Simulation summary

| crystal | symmetry | theory | result |
|---|---|---|---|
| rhombohedral SrPdCl6 | R-3 | DFT-HSE06 | average volume per atom 26.5 Å3/atom |
| hexagonal TaMo2 | P6_3/mmc | MACE-MPA-0 (machine-learned potential) | bulk modulus 225 GPa |